Simulation summary

| compound | space group | system | functional | remark | result |
|---|---|---|---|---|---|
| NaCdPbSb | F-43m | - | MACE-MPA-0 (machine-learned potential) | - | elastic stiffness c11 28.76 GPa; elastic stiffness c12 30.69 GPa; elastic stiffness c44 11.36 GPa |
| TiFe$_2$Ge | Fm$\bar{3}$m, cubic | at the lattice parameters of HfFe$_2$Ge | r²SCAN | doubtful: the run may have ended in a false, metastable or unconverged electronic or spin state | elastic stiffness c11 -16.11 GPa; elastic stiffness c12 217.9 GPa; elastic stiffness c44 -2.86 GPa; max. atomic spin moment m$_s$ 2.230 μB |
| Cu$_3$AsSe$_3$ | R3c, rhombohedral | - | SevenNet-l3i5 (machine-learned potential) | - | elastic stiffness c11 29.55 GPa; elastic stiffness c12 14.74 GPa; elastic stiffness c13 -4.27 GPa; elastic stiffness c33 -3.94 GPa; elastic stiffness c44 12.40 GPa |
| InBr2I | P63/mmc | - | SevenNet-l3i5 (machine-learned potential) | doubtful: it relaxed to a cell whose proportions differ from the given one's by over 8% | elastic stiffness c11 8.75 GPa; elastic stiffness c12 6.40 GPa; elastic stiffness c13 13.18 GPa; elastic stiffness c33 30.31 GPa; elastic stiffness c44 -0.13 GPa |
| KMoBr$_6$ | R$\bar{3}$m, rhombohedral | - | MACE-MPA-0 (machine-learned potential) | doubtful: it relaxed to a cell whose proportions differ from the given one's by over 8% | elastic stiffness c11 4.77 GPa; elastic stiffness c12 7.12 GPa; elastic stiffness c13 8.34 GPa; elastic stiffness c33 22.10 GPa; elastic stiffness c44 3.83 GPa |
| BaNa$_4$Y$_4$ | I4/mmm, tetragonal | - | SevenNet-0 (machine-learned potential) | - | elastic stiffness c11 29.80 GPa; elastic stiffness c12 7.82 GPa; elastic stiffness c13 14.86 GPa; elastic stiffness c33 25.61 GPa; elastic stiffness c44 4.49 GPa |
| HfTiNbGa | P4mm, tetragonal | - | PET-MAD-S 1.6 (machine-learned potential) | - | elastic stiffness c11 117.6 GPa; elastic stiffness c12 123.0 GPa; elastic stiffness c13 96.92 GPa; elastic stiffness c33 155.9 GPa; elastic stiffness c44 56.34 GPa |
| BaCaZrTiO$_6$ | P4mm, tetragonal | - | SevenNet-0 (machine-learned potential) | - | elastic stiffness c11 203.0 GPa; elastic stiffness c12 93.08 GPa; elastic stiffness c13 82.58 GPa; elastic stiffness c33 67.06 GPa; elastic stiffness c44 -33.55 GPa |
| CoAl$_8$ | I4/mmm, tetragonal | - | HSE12s | doubtful: the cell is unstable against strain in DFT | elastic stiffness c11 69.00 GPa; elastic stiffness c12 155.5 GPa; elastic stiffness c13 80.73 GPa; elastic stiffness c33 163.7 GPa; elastic stiffness c44 16.51 GPa |
| Hf$_3$ScBi$_2$ | P$\bar{4}$m2, tetragonal | - | PET-OMat-S (machine-learned potential) | - | elastic stiffness c11 111.1 GPa; elastic stiffness c12 86.16 GPa; elastic stiffness c13 41.14 GPa; elastic stiffness c33 208.3 GPa; elastic stiffness c44 -43.33 GPa |
| Na$_2$LiCu$_3$Ge$_6$ | R32, rhombohedral | - | PET-OMat-S (machine-learned potential) | - | elastic stiffness c11 32.37 GPa; elastic stiffness c12 31.80 GPa; elastic stiffness c13 19.23 GPa; elastic stiffness c33 62.43 GPa; elastic stiffness c44 6.75 GPa |
| LaAsO3 | R3m | on the lattice of LuAsO3 | MACE-MPA-0 (machine-learned potential) | - | elastic stiffness c11 151.8 GPa; elastic stiffness c12 256.0 GPa; elastic stiffness c13 109.1 GPa; elastic stiffness c33 22.73 GPa; elastic stiffness c44 -14.60 GPa |